Simulation summary

CaCdC2O6 in R-3 was studied in B3LYP (remark: doubtful: it includes the strain energy of another functional's geometry), where its formation energy referenced to the R-3c phases of CaCO3 and CdCO3 equals -0.314 meV/atom.